r²SCAN molecular dynamics run on reconstructed β-Si3N4(0001) without any termination, recoil ejection of Si from the surface, outward normal impulse on the silicon atom, bound to the surface via 4 nitrogen neighbors and recessed 0.61 Å from the highest atom, recoil energy 19.68 eV, one trajectory in a 1.50 nm² cell at 0 K finished: upward displacement of the Si atom at 4.74 fs = 0.54 Å, upward displacement of the Si atom at 9.93 fs = 1.07 Å, upward displacement of the Si atom at 14.57 fs = 1.52 Å, upward displacement of the Si atom at 20.62 fs = 2.05 Å, upward displacement of the Si atom at 27.5 fs = 2.58 Å, upward displacement of the Si atom at 34.11 fs = 3.02 Å
HSE06 hybrid DFT run on interstitial H near SiO2 on polar Al0.25Ga0.75N faces, 3.4 Å into the Al0.25Ga0.75N from interface 1, the metal face, (0001), of Al0.25Ga0.75N against SiO2, bonded to 1 N at charge +1, bonded to 2 Al + 1 Ga at charge -1 (remark: one site in one model; its depth differs with its charge) finished: net spin magnetic moment in charge state -1 = 0.00 μB, distance from the H atom to its nearest bonded neighbor, Al, in the -1 charge state = 1.773 Å, q_IAO(H), charge state -1 = -0.28 e
ωB97X-D3(BJ) run on gas-phase protolysis Cu(iPr-amd) + (CH3)2NNH2 → Cu(CH3N(CH3)NH) + HiPr-amd, HiPr-amd: N,N'-diisopropylacetamidine, iPr-amd: N,N'-diisopropylacetamidinate finished: entropy of the singlet transition state relative to the separated reactants at 298 K and 1 bar = -201.5 J/(mol K), ZPE contribution to ΔH‡ relative to the separated reactants on the singlet surface = -3.8 kJ/mol
HSE06 hybrid DFT run on O-site C near the a-Al2O3/a-In3GaZn2O8 interface, 5.3 angstroms inside the In3GaZn2O8 (amorphous) from interface 1 (remark: one site in one model; a metastable level; the glass itself may hold the carrier; includes a wider rearrangement of the stack; this method missed its lab check) finished: thermodynamic transition level ε(+5/+4) relative to the valence band maximum of amorphous In3GaZn2O8 = 0.28 eV